Calculations on Sc4Pd3 (R-3m) with r2SCAN yield a Re ε$_{r}$ at 633 nm wavelength of -5.0 and an imaginary part of the relative permittivity at 633 nm of 12.

Calculations on La6Ni6P17 (I-43m) with r2SCAN yield a Re ε$_{r}$ at 633 nm wavelength of 19 and an imaginary part of the relative permittivity at 633 nm of 14.

With r2SCAN, we obtain for AuPtCaGe$_{2}$ (P4/nmm, No. 129) a Re ε$_{r}$ at 633 nm wavelength of -7.1 and an imaginary part of the relative permittivity at 633 nm of 15.

Calculations on Rh2AuIn (Fm-3m) with r2SCAN yield a Re ε$_{r}$ at 633 nm wavelength of -4.9 and an imaginary part of the relative permittivity at 633 nm of 20.

With r2SCAN, we obtain for AgLaSrSi$_{3}$ (Fmmm, No. 69) a Re ε$_{r}$ at 633 nm wavelength of 11 and an imaginary part of the relative permittivity at 633 nm of 11.

With r2SCAN, we obtain for Zn$_{2}$Mg$_{9}$Ba$_{3}$ (Immm, No. 71) a Re ε$_{r}$ at 633 nm wavelength of -11 and an imaginary part of the relative permittivity at 633 nm of 13.

Calculations on AuCu$_{3}$Sc$_{4}$ (Pmmm, No. 47) with r2SCAN yield a Re ε$_{r}$ at 633 nm wavelength of -3.1 and an imaginary part of the relative permittivity at 633 nm of 6.8.

With r2SCAN, we obtain for AlCu$_{2}$Hf$_{2}$ (P4/mbm, No. 127) a Re ε$_{r}$ at 633 nm wavelength of -1.4 and an imaginary part of the relative permittivity at 633 nm of 24.

With r2SCAN, we obtain for MgCu4Au (F-43m) a Re ε$_{r}$ at 633 nm wavelength of -14 and an imaginary part of the relative permittivity at 633 nm of 11.

With r2SCAN, we obtain for In$_{2}$RuMg (Cmcm, No. 63) a Re ε$_{r}$ at 633 nm wavelength of -0.74 and an imaginary part of the relative permittivity at 633 nm of 16.

With r2SCAN, we obtain for AlCa (I4/mmm, No. 139) a Re ε$_{r}$ at 633 nm wavelength of -6.5 and an imaginary part of the relative permittivity at 633 nm of 17.

Calculations on Ti$_{2}$ScN (Cmmm, No. 65) with r2SCAN yield a Re ε$_{r}$ at 633 nm wavelength of -4.9 and an imaginary part of the relative permittivity at 633 nm of 19.

Calculations on La2Pt3InGa4 (P-4m2) with r2SCAN yield a Re ε$_{r}$ at 633 nm wavelength of -3.4 and an imaginary part of the relative permittivity at 633 nm of 15.

With r2SCAN, we obtain for AuCo$_{2}$Ti$_{3}$ (P4/mmm, No. 123) a Re ε$_{r}$ at 633 nm wavelength of 2.6 and an imaginary part of the relative permittivity at 633 nm of 15.

Calculations on simple cubic Bi with r²SCAN+rVV10 yield a Re ε$_{r}$ at 633 nm wavelength of -34 and an imaginary part of the relative permittivity at 633 nm of 2.0.

With r2SCAN, we obtain for Zn5Al3 (R-3m) a Re ε$_{r}$ at 633 nm wavelength of -24 and an imaginary part of the relative permittivity at 633 nm of 18.